α-cristobalite SiO2(101) surface with 4.9 single silanol groups per nm², adsorbed product of the step O-VOCl2* + H2O → O-VOCl(OH)* + HCl (earlier: VOCl3 binds at O-H and loses Cl as HCl), coverage 0.61 per nm² / r2SCAN on r2SCAN+rVV10 geometries (remark: the product may have lower forms) / ΔE_vac (adsorbate-covered minus adsorbate-free surface) 0.22 eV
bare monoclinic HfO2(-111), reacted H2Se (split into HSe (on Hf) and H (on O)), coverage 0.76 per nm² / r2SCAN on r2SCAN+rVV10 geometries (remark: other products may be lower) / ΔE_vac (adsorbate-covered minus adsorbate-free surface) -0.03 eV